[PBEsol on HSE06 geometries] ZB gallium monoarsenide, N in an interstitial position, charge 0, spin 1/2, about C2v symmetry, nucleus: As with 4 Ga at 2.47 to 2.56 Å, 3.88 Å from the atom with the most spin, mean of 2 alike (remark: the isotropic part lacks core polarization; in a test radical the isotropic part was over 25% off the all-electron value): isotropic ⁷⁵As hyperfine coupling a = 36.4 MHz, axial ⁷⁵As hyperfine coupling b (A∥ = a + 2b) = 2.02 MHz
[r2SCAN on HSE06 geometries] alpha-quartz SiO2 (space group P3221), As on Si's site next to F on O's site, charge +1, spin 1/2, about C1 symmetry, nucleus: As with 3 O at 1.69 to 1.72 Å, part of the defect and with the most spin (remark: this charge is never the stable one; the isotropic part lacks core polarization; in a test radical the isotropic part was over 25% off the all-electron value): isotropic ⁷⁵As hyperfine coupling a = 3265 MHz, axial ⁷⁵As hyperfine coupling b (A∥ = a + 2b) = 124 MHz